otherwise H-covered Si(110), reaction SnCl2(g) → SnCl2* (addition to dangling bonds; the Sn atom bridges the two sites) at two bonded surface atoms (bare Si and bare Si), 1.25 nm² cell by r2SCAN+rVV10 => length of the new Sn-Si bond in the product (shorter of two) 2.61 Å, length of the new Sn-Si bond in the product (longer of two) 2.61 Å